{"compound": "Hf4NbC5", "space_group": "I4/m", "system": "Mo substituting for Nb, 1 in 4", "method": "vdW-DF3-opt1", "D(E) averaged from about 0.4 eV below to about 0.4 eV above EF [states/eV per atom]": 0.249}